| crystal | space group | system | functional | remark | result |
|---|---|---|---|---|---|
| KTaP2O6(P2O7) | P212121 | O vacancy, site 4a at 0.1 0.4 0.92 | HSE | further charges may be stable | transition level (2+/0) above E_v 2.41 eV; transition level (2+/0) below E_c 3.02 eV |
| Al1 O6 Te1 Y1 | P-31c | substitutional Cr impurity at the Te site (CrTe) | r2SCAN with HSE06 band edges | further charges may be stable | triple acceptor level (2−/3−) above E_v 4.26 eV; triple acceptor level (2−/3−) below E_c 1.38 eV; transition level (3−/4−) above E_v 5.42 eV; transition level (3−/4−) below E_c 0.21 eV |
| ordered AlSb0.125As0.875 | F-43m | antisite As on the Sb sublattice (AsSb), in the growth that favours it most | r2SCAN with HSE06 band edges | Its formation energy is below zero at every Fermi level, so either the crystal takes up this defect in bulk, or a competing phase that would limit it isn't listed | defect formation energy ΔH_D,q (q = 0, E_F = E_V) -0.41 eV |
| Mg1 Mo1 O6 Sr2 | I4/m | H interstitial (H_{i}), in the growth that favours it most | r2SCAN with HSE06 band edges | further charges may be stable | defect formation energy ΔH_D,q (q = +1, E_F = E_V) -1.64 eV; defect formation energy ΔH_D,q (q = 0, E_F = E_V) 1.25 eV |
| O8 Ti1 V3 | Cm | - | r²SCAN | - | J_s 0.26 T; spin polarization at E_F 100 % |
| C1 Mg2 | Fm-3m | vacancy on the C sublattice (VC), in the growth that favours it most | r2SCAN with HSE06 band edges | further charges may be stable | formation energy (E_F = E_g/2) 1.03 eV |
| Cd2 Mg1 Se4 Zn1 | I-4 | vacancy on the Zn sublattice (VZn), in the growth that favours it most | r2SCAN+rVV10 with HSE06 band edges | further charges may be stable | defect formation energy ΔH_D,q (q = +2, E_F = E_V) 1.62 eV; defect formation energy ΔH_D,q (q = 0, E_F = E_V) 2.42 eV; defect formation energy ΔH_D,q (q = -1, E_F = E_V) 2.91 eV; defect formation energy ΔH_D,q (q = -2, E_F = E_V) 4.08 eV |
| Fe5 Ga1 | Cmmm | Fe–Ga antisite pair, charge: 0 | r²SCAN | - | formation energy of a pair of neighbouring anti-site defects -0.06 eV |